Compound, System, Method, Remark, Result
La substituted at the Mo position in non-crystalline MoN, average over sites, DFT-r2SCAN, not checked against measurements; a learned potential made the glass; some hops differ from the host atom's; sites were chosen for an easy hop of the host's atom, attractive interaction energy with a neighbouring Mo vacancy (negative if repulsive) 1.90 eV
Pt substituted at the Mo position in non-crystalline MoN, average over sites, DFT-r2SCAN, not checked against measurements; a learned potential made the glass; only 1 site gave a value; sites were chosen for an easy hop of the host's atom, attractive interaction energy with a neighbouring Mo vacancy (negative if repulsive) 0.95 eV; relative activation energy for vacancy hopping vs Mo (barrier difference less binding) -1.75 eV
Sn on Mo's site in amorphous Mo2C, mean over sites, RPBE on r2SCAN geometries, not checked against measurements; a learned potential made the glass; some hops differ from the host atom's; sites were chosen for an easy hop of the host's atom, attractive interaction energy with a neighbouring Mo vacancy (negative if repulsive) 0.46 eV